[r²SCAN] Y₃Ni₆Ga₂ in Im-3m: shear modulus of elasticity = 57 GPa, E = 146 GPa
[r²SCAN] W₆Mo in R-3, (14-50) slab: vacuum work function = 4.78 eV